DFT results

crystal; space group; system; theory; remark; surface energy σ [J m-2]
SrMgHfPt₂; I4̄m2; (100) surface, d_slab = 4.3 Å; PET-OMAD-S (machine-learned potential); -; 1.05
NiCu3; Pmmn; (001) surface, 12.9 Å film; r2SCAN meta-GGA; -; 1.74
La₆AlTe₂; P6̄2m; (101̄0) surface, d_slab = 14.9 Å; HISS; doubtful: it includes the strain energy of another functional's geometry; 0.57
CdSbO2Cl; P21/m; (110) surface, 13.2 Å film; GGA-PBEsol; -; 0.40
SrLaAuSTe₂; Cmcm; (010) surface, d_slab = 14.4 Å; GGA-PBEsol; -; 0.62
Fe7Ir; I4/mmm; (100) surface, 10.1 Å film; HSE06 hybrid DFT; doubtful: it includes the strain energy of another functional's geometry; 2.30
BaSrCdPBi; Cmc2₁; (010) surface, d_slab = 17.0 Å; HSE06 hybrid DFT; -; 0.79
Cu2GeS2Se; Imm2; (010) surface, 22.4 Å film; SevenNet-0 (machine-learned potential); -; 0.27
Mg₄Pt₂PdAu; R3̄m; (101̄0) surface, d_slab = 3.9 Å; GGA-PBEsol; -; 1.39
In₄P₂AsSb; P3m1; (112̄0) surface, d_slab = 6.4 Å; PET-OMat-S+D3(BJ) (machine-learned potential); -; 0.60
TaWMo₂C₄; P3m1; (112̄0) surface, d_slab = 4.4 Å; HSE06 hybrid DFT; doubtful: it includes the strain energy of another functional's geometry; 3.66
TaV₂Fe₃; P4/mmm; (110) surface, d_slab = 9.9 Å; mBEEF; doubtful: it includes the strain energy of another functional's geometry; 2.81
CaAu₃Zn₃; P6₃/m; (0001) surface, d_slab = 10.5 Å; HSE12; doubtful: it includes the strain energy of another functional's geometry; 0.84
LaNb₂O₆; C2/m; (110) surface, d_slab = 14.7 Å; SevenNet-l3i5 (machine-learned potential); -; 0.57
Zn₃Al; P4/mmm; (110) surface, d_slab = 7.8 Å; GGA-PBEsol; -; 1.09
Mg₂Zr₂Ti; I4/mmm; (110) surface, d_slab = 6.4 Å; EAM (force field); -; 1.21
LaOH; F-43m; (110) surface, 9.9 Å film; SevenNet-l3i5 (machine-learned potential); -; 0.73
Au2CuZn4; R-3m; (0001) surface, 13.6 Å film; OFR2; doubtful: it includes the strain energy of another functional's geometry; 0.89
YScCu; I4mm; (110) surface, d_slab = 14.1 Å; r2SCAN+D3(BJ)-ATM; -; 1.26
Pt₂Ni₂Cu₅Al; C2; (100) surface, d_slab = 6.3 Å; GGA-PBEsol; -; 1.75
CoPSe; Pca2₁; (100) surface, d_slab = 11.0 Å; HSE06 hybrid DFT; -; 1.18
Sc₃PTe; P2₁/m; (010) surface, d_slab = 7.8 Å; DFT-LDA; doubtful: it includes the strain energy of another functional's geometry; 1.49
Ti₄SnC₂P; P6̄m2; (112̄0) surface, d_slab = 7.9 Å; HSE06 hybrid DFT; doubtful: it includes the strain energy of another functional's geometry; 2.31
NiAgIn₂; Imm2; (010) surface, d_slab = 10.8 Å; HISS; doubtful: it includes the strain energy of another functional's geometry; 0.98
Rh₅Ge₂Si; Pbam; (100) surface, d_slab = 8.1 Å; HISS; doubtful: it includes the strain energy of another functional's geometry; 1.95
Pt₃Pd; P6₃/mmc; (101̄0) surface, d_slab = 9.4 Å; GGA-PBEsol; -; 1.51
Ag₇Zn₂Ga₂; Imm2; (010) surface, d_slab = 11.7 Å; BLYP; doubtful: it includes the strain energy of another functional's geometry; 0.40
TaNbCo; Fmmm; (110) surface, d_slab = 6.4 Å; SOGGA; doubtful: it includes the strain energy of another functional's geometry; 3.12
Sr₂Sb₂Te; I4/mmm; (101) surface, d_slab = 8.3 Å; HSE06 hybrid DFT; doubtful: it includes the strain energy of another functional's geometry; 0.34
Ba₃Mg₂Zn; P4/mmm; (101) surface, d_slab = 11.7 Å; vdW-DF2; doubtful: it includes the strain energy of another functional's geometry; 0.44
quaternary Heusler MnRhCoSn; F4̄3m; (110) surface, d_slab = 8.6 Å; MS-B86bl; doubtful: it includes the strain energy of another functional's geometry; 1.68
In₂Al₃P₂As₃; C2; (100) surface, d_slab = 13.6 Å; HSE06 hybrid DFT; -; 1.05